crystal  space group  system  theory  remark  result
SiCl3F* on Si-terminated PtSi(011) (setting with b < a < c)  -  -  rev-vdW-DF2  this method missed its lab check on binding energies  harmonic Gibbs free energy of adsorption at 10 Pa and 200 °C 0.83 eV; harmonic Gibbs free energy of adsorption at 10 Pa and 300 °C 1.07 eV; harmonic Gibbs free energy of adsorption at 10 Pa and 400 °C 1.30 eV
orthorhombic (Pca2_1) Hf0.5Zr0.5O2(001) ferroelectric capacitor with Ti-terminated TiN(111) electrodes at zero bias  -  8 cation planes thick, ordered alloy, rock-salt TiN strained to fit the film, abrupt single-domain model, polarization counted from cubic fluorite, with 1/2 O removed for each outermost cation at its top interface, at the top electrode  PBEsol on r2SCAN+rVV10 geometries  the same calculation in r2SCAN+rVV10 missed its lab check; includes any change in the interface's bonding  electron barrier change ΔΦn upon polarization switching (away from the electrode minus toward it) 0.34 eV
*H2O + *F → *HF + *OH on Cu(111)  -  -  harmonic transition-state theory on RPBE//rev-vdW-DF2  -  common logarithm of the rate constant of the back reaction in s⁻¹ per site, at 300 °C and unit coverages 12.3
bare cubic TaN(100), distorted  -  reaction MoO2Cl2 → MoO2Cl* + Cl*, surface cell area 1.54 nm², p = 10 Pa  transition-state theory on optB88-vdW//r2SCAN+rVV10  r2SCAN+rVV10 missed its lab check on sticking probabilities; a higher saddle may lie on the way; a structure isn't fully relaxed; its electronic state is in doubt; the ideal slab's distortion is peculiar to this cell; the saddle may be that of another motion  Arrhenius Ea of the reaction from the adsorbed state at 250 °C 0.91 eV; log10 of the forward rate constant from the adsorbed state (s⁻¹) at 250 °C 4.0; base-10 logarithm of the per-site forward rate in s⁻¹ at 250 °C, assuming no reverse reaction 3.8
Mo  Im-3m, #229  neutral single vacancy  RPBE on r2SCAN geometries  not checked against measurements  E_form 2.79 eV
OH-terminated amorphous Al2O3 (7.2 OH nm⁻²)  -  reaction O-[C3H9Si]* + MoF6 → O-MoF5* + [C3H9Si]F at a full inhibitor layer of (dimethylamino)trimethylsilane (bound by SiMe3(NMe2) + H* → SiC3H9* + C2H7N; 2.7 per nm²), lateral cell area: 1.11 nm²  optB88-vdW//r2SCAN+rVV10  not checked against measurements; one patch of a glass that a learned potential made; the slab has a lower form  transition-state energy relative to the separated reactants 0.49 eV; activation energy from the adsorbed state 1.12 eV; adsorbed-product state energy with respect to the isolated reactants -1.12 eV; overall reaction energy, separated reactants to separated products -1.11 eV
Ta_6 cluster adsorbed on Ru(0001)  -  adsorbed without reacting with the surface  r2SCAN+rVV10  this method missed its lab check; a larger cell may hold a lower, longer shape  energy of the heaped or upright form less the flat-lying form 1.57 eV
YAl3  P6_3/mmc, #194  off-center Cl on Y's site  RPBE  not checked against measurements  relative formation energy of Cl (most stable site = 0) under extreme Al-rich conditions, at which a native defect forms at no energy cost 0.00 eV; relative formation energy of Cl (most stable site = 0) under extreme Y-rich conditions, at which a native defect forms at no energy cost 3.89 eV; defect formation energy relative to the lowest-energy Cl site, with chemical potentials halfway between their extremes 1.84 eV
Zn substituting for one Al atom at a depth of 2.1 Å in Al/Co-terminated CoAl(110)  -  -  rev-vdW-DF2  this method missed its lab check on pure metals; run without spin, though it may be magnetic  ΔE_sub (Zn from Zn(s), Al to Al(s)) 1.28 eV; ΔE_seg (this site minus the equivalent site at 4.1 Å depth) 0.07 eV
Sr-doped m-HfO2 (P21/c), 3.12 cat% Sr, with 1.56% compensating O vacancies  -  εxx = εyy = 0% referred to the polar phase's (111) plane, this phase's own lowest-energy orientation, one SQS realization, Hf31SrO63  HSE06 on r2SCAN+rVV10 geometries  not checked against measurements; the monoclinic phase is strongly distorted  computed E_gap (counting any defect levels) 5.40 eV
hydroxylated monoclinic HfO2(-111), with 2.3 terminal OH and 2.3 bridging OH per nm²  -  surface Hf atom (bonded to 6 O, and to O of the adsorbate; 1.8 Å below the adsorbate-free surface's top heavy atom) beside intact adsorbed MeOH, coverage 0.76 per nm²  PBEsol ΔSCF on r2SCAN+rVV10 geometries  its lab check passed, but had no case like this; its calibration, in a metal, may not carry over; less sure for a transition metal in a compound  Hf 4f7/2 core-level binding energy (CLBE, from the surface's pre-adsorption vacuum level, aligned to one measured peak) 21.14 eV
TiAl2  Cmmm, #65  Al on Ti's site paired with one Ti vacancy, in the setting with a < b  GGA-PBEsol  the same calculation in r2SCAN missed its lab check on diffusion in compounds  a-axis diffusion barrier 2.30 eV; activation energy for diffusion along a (formation + migration), stoichiometric crystal at 300 °C 4.70 eV; activation energy for migration along [001] 2.85 eV; Ea of diffusion along [001], formation energy included, stoichiometric material at 300 °C 5.25 eV; Em (∥ c) from the lowest metastable minimum on the path 2.69 eV
gaseous Fe(CO)2⁻  -  anion of: dicarbonyliron  ωB97M-V//ωB97X-D3(BJ)  a ground state's spin is unsure; spin-contaminated  lowest-energy spin multiplicity 2
amorphous oxide with a metal composition of In:Ga:Zn = 1:1:2  -  O atom (bonded to 2 In and 1 Ga; 3.30 Å from the defect) at interstitial H (charge -1; as a hydroxyl; nearest metals Ga at 2.5 Å, Zn at 2.8 Å, In at 2.9 Å, Ga at 3.0 Å and Zn at 3.3 Å)  r²SCAN  not checked against measurements; a learned potential made the glass; metals trap two of the electrons, and in HSE06 such forms are almost never as stable as charge +1; includes a lasting rearrangement of the glass; without the cell's charged background, about 0.2 eV higher per unit of positive charge; with the core hole its sign may differ  O 1s XPS binding energy shift (initial-state approximation) referenced to the mean of all O sites in the defect-free film -0.23 eV; initial-state ΔBE(O 1s) vs. the same atom without the defect -0.11 eV
gas-phase abstraction Nb((CH3)3CN)(N(CH3)2)3 + H → Nb(CH3C(CH2)(CH3)N)(N(CH3)2)3 + H2  -  -  transition-state theory with Eckart tunneling on ωB97M-V//ωB97X-D3(BJ)  not checked against measurements  log₁₀ reaction probability per collision (100 °C, high-pressure limit) -7.4; log₁₀ reaction probability per collision (200 °C, high-pressure limit) -6.3; log₁₀ reaction probability per collision (300 °C, high-pressure limit) -5.5; log₁₀ reaction probability per collision (400 °C, high-pressure limit) -4.9
amorphous In-Ga-Zn oxide (In:Ga:Zn = 10:1:1)  -  O atom (bonded to 3 In at 2.10 to 2.20 Å), defect-free, quenched sample 4  LAK on r2SCAN geometries  such values missed their lab check; a learned potential made the glass  ¹⁷O quadrupolar coupling constant C_Q 4.88 MHz
amorphous In-Ga-Zn oxide (In:Ga:Zn = 1:4:1)  -  O atom (bonded to 2 Ga and 1 Zn; 3.44 Å from the defect) at an O vacancy holding two H (charge 0; as two H on metals; the missing O was bonded to 3 Ga; nearest metals Ga at 1.8 Å, Ga at 2.0 Å, Ga at 2.4 Å, Ga at 2.8 Å and Zn at 3.2 Å)  LAK on r2SCAN geometries  such values missed their lab check; a learned potential made the glass  ¹⁷O quadrupolar coupling constant C_Q 4.74 MHz
HCl adsorbed on β-Si3N4(0001) with 6.0 Si-H and 6.0 NH per nm²  -  coverage 0.67 per nm², intact  ωB97M-V//r2SCAN+rVV10  not checked against measurements  adsorption energy E_ads (negative = exothermic) -0.27 eV
parallel bilayer of WS2 on MoS2 midway between AbA BcB and AbA CaC stacking  -  stacking written from the bottom layer up, anion sites capitalized, lattice mismatch fully accommodated by strain  RPA@PBEsol on r2SCAN+rVV10 geometries  not checked against measurements; sensitive to the layer spacing, which this method didn't relax  ΔE relative to AbA BcB stacking 12.19 meV per unit cell
Si36N22C28H54 model of a-SiCN:H at 39 at% H  -  reaction Si-C + H2O → Si-OH + H-C of one molecule with one Si-C bond, one bond chosen as representative, 1.9 Å long, coordination 1 N + 3 C at the attacked Si and 1 H + 3 Si at the leaving C, angles to the bond at that C 104°, 110°, 121°  r2SCAN on r2SCAN+rVV10 geometries  barely checked against measurements; the glass is a bond-switching model; probably about 0.2 eV too low, to judge by coupled cluster on molecules  transition-state energy relative to the gas-phase molecule and pristine glass 2.31 eV; barrier height from the molecule's lowest-energy configuration adjacent to the bond 2.09 eV
amorphous SiO2 surface with 4.1 OH groups per nm²  -  band of the bend of OH bonded to Si (mixed with the Si-O stretch of OH bonded to Si; motion of the slab's own bonds; the 4th highest in wavenumber of 4 such; one mode per cell) at the reacting site before the step O-H* + Hf(NEtMe)4 → O-Hf(NEtMe)3* + HNEtMe, lateral cell size 1.5 nm²  GGA-PBEsol  such values missed their lab check in r2SCAN+rVV10; one small patch, and a learned potential made the glass; less sure, as it couples to atoms that were held  harmonic vibrational frequency 814 cm^-1
amorphous InGaZnO4 with a surface OH density of 6.9 nm⁻²  -  Si atom (in Cl5Si2; bonded to 3 Cl and Si) of the adsorbed product of the step O-H* + Si2Cl6 → O-Si(SiCl3)Cl2* + HCl (SiCl3 = trichlorosilyl), at a coverage of 0.86/nm²  HSE06 ΔSCF on r2SCAN+rVV10 geometries  its lab check passed, but had no case like this; one small patch, and a learned potential made the glass; the surface is metastable, as it has a lower form; the product may have lower forms  Si 2p3/2 core-level binding energy (CLBE, from the surface's pre-adsorption vacuum level, aligned to one measured peak) 108.07 eV
amorphous oxide with a metal composition of In:Ga:Zn = 1:1:4  -  O atom (neighbours Zn at 1.93 Å (which has 4 O), Zn at 1.95 Å (4 O), Zn at 1.99 Å (4 O), Zn at 2.03 Å (3 O); 2.96 Å from the defect) at an O vacancy (charge 0; the missing O was bonded to 1 In, 1 Ga and 1 Zn; nearest metals In at 1.1 Å, Zn at 1.8 Å, Ga at 2.9 Å, Zn at 3.1 Å and Zn at 3.3 Å), broadening width 1 eV, energies corrected to reproduce the experimental peak in ZnO  r2SCAN with a full core hole  not checked against measurements; a learned potential made the glass  O K-edge XANES peak height (absolute cross section, peak 1 of 2) 1.07 Mb; oxygen K-edge photoabsorption cross section at peak 2 of 2 0.37 Mb
CuAu-I ordered InGaAs2  P-4m2  Si on In's site, In and Ga in alternate (001) planes (the real alloy is mostly random), charge +1, atom: Si with 4 As at 2.41 Å, part of the defect  HSE06 ΔSCF on r2SCAN geometries  such values missed their lab check; one k-point can split like atoms by about 0.3 eV; the frozen core may make Si's shifts 10 to 20% too large  ΔEB(Si 2p) relative to Si_Ga (q = +1) -0.10 eV
reaction 2 Al(CH3CH(CH2)CH3)3(g) + RhCp(CO)2(g) → RhAl(s) + AlCp(g) + 6 CH3C(CH2)CH3(g) + 2 CO(g) + 3 H2(g)  -  -  r2SCAN+rVV10//rev-vdW-DF2  this method missed its lab check, putting depositions too far uphill  electronic energy of reaction 4.80 eV; Gibbs free energy of reaction at 200 °C and 1 bar partial pressure of each gas -2.41 eV; Gibbs free energy of reaction at 300 °C and 1 bar partial pressure of each gas -3.70 eV; Gibbs free energy of reaction at 400 °C and 1 bar partial pressure of each gas -4.99 eV
the third transition state in the aqueous cleavage of the Si-N bond of Si(OH)3-NHSiH3 (a cluster model of silicon nitride) by H2O2 (keeping its O-O bond)  -  3 further explicit waters, etchant at 1 mol/L, associative path; at this point: Si-N breaks  ωB97M-V/SMD//B3LYP-D4  -  WBI(Si–N_leaving) 0.15; IAO partial charge of the central Si 1.90 e; IAO charge on the leaving N -0.99 e
gaseous SbEtCl  -  name: chloro(ethyl)antimony  ωB97M-V//ωB97X-D3(BJ)  not checked against measurements  AEA 1.45 eV
m-Hf0.5Zr0.5O2 (111) slab in vacuum (P21/c, 5 cation layers)  -  Hf and Zr on alternating planes, each surface covered with 1 HCl per 49 Å² cell  one-shot HSE06 on r2SCAN+rVV10 orbitals and geometries  this method missed its lab check; sensitive to the arrangement of H; the k-mesh can miss a band edge  ionization energy (IE) from the bulk VBM to the higher of the two faces' vacuum levels 8.84 eV; IP (bulk VBM, lower-vacuum-level side) 8.81 eV
Ir  Fm-3m, #225  free-standing 1.16 nm thick (100) film, 6 atomic layers thick, top surface covered by an ordered hydrogen overlayer at 6.7 atoms nm⁻², T = 300 K, current ∥ [001]  RPBE on rescaled r2SCAN geometries  not checked against measurements  ballistic-limit G/W 21.3 G₀/nm; ballistic conductance per unit area 1.42 ×10¹⁵ S/m²; ballistic conductance per area normalized to the bulk value 0.704; electrical conductivity normalized to the bulk value for the same constant relaxation time 0.490; ballistic conductance relative to the clean film along the same crystal direction 0.827
elementary step Ni(PF3)4* → Ni(PF3)3* + PF3* on NiAl(110) with mixed Al/Ni termination  -  -  harmonic transition-state theory on RPBE//rev-vdW-DF2  -  common logarithm of the rate constant of the back reaction in s⁻¹ per site, at 300 °C and unit coverages -0.7; log10 of the reactive sticking probability at 300 °C -18.7
hydroxylated m-ZrO2(-111) at a bridging OH coverage of 4.5 nm⁻²  -  Cl atom (in C3H7Cl2Si; bonded to Si, and to Zr of the surface; Cl-Si 2.25 Å, Cl-surface Zr 2.73 Å) of reacted Si(nPr)Cl3 (split into C3H7Cl2Si (on O and Zr) and Cl (on Zr)), at a coverage of 0.75/nm²  PBEsol ΔSCF on r2SCAN+rVV10 geometries  not checked against measurements; other products may be lower  core-level Cl 2p3/2 binding-energy shift (relative to Cl bonded to Si in gaseous Si(nPr)Cl3) -2.23 eV
a-Ga2O3  -  O atom (bonded to 3 Ga; 3.07 Å from the defect) at interstitial H (charge +1; as a hydroxyl; nearest metals Ga at 2.3 Å, Ga at 2.3 Å, Ga at 2.8 Å, Ga at 2.8 Å and Ga at 3.2 Å)  HSE06 on r2SCAN geometries  such values missed their lab check; a learned potential made the glass  ¹⁷O quadrupolar coupling constant C_Q 5.92 MHz